Calculated properties

HfZrAs [I4/mmm]; r²SCAN; cell volume per atom 19.5 Å3/atom
Ag2VO2(AsO4) [P-1]; r2SCAN+rVV10; cell volume per atom 12.7 Å3/atom
Rb10Cu7Hg5Te20 [P-4m2]; r²SCAN; cell volume per atom 32.6 Å3/atom
LiRh2P2 [I4/mmm]; r²SCAN; cell volume per atom 14.6 Å3/atom
LiBS4 [C2/c]; r²SCAN; cell volume per atom 18.9 Å3/atom
In5P3S2Br2 [Imm2]; r2SCAN+rVV10; cell volume per atom 27.7 Å3/atom
K2Be(CO3)2 [C2]; r²SCAN; cell volume per atom 13.9 Å3/atom
BaMgSbAs [Imm2]; r2SCAN+rVV10; cell volume per atom 29.2 Å3/atom
InPb2Sn2 [I4/mmm]; LDA; cell volume per atom 27.0 Å3/atom
NaTl2F3 [I4/mmm]; r2SCAN+rVV10; cell volume per atom 18.2 Å3/atom
ZrSnTe4 [Cmc21]; r2SCAN+rVV10; cell volume per atom 32.0 Å3/atom
YScO3 (yttrium orthoscandate) [R3c]; r²SCAN; cell volume per atom 12.8 Å3/atom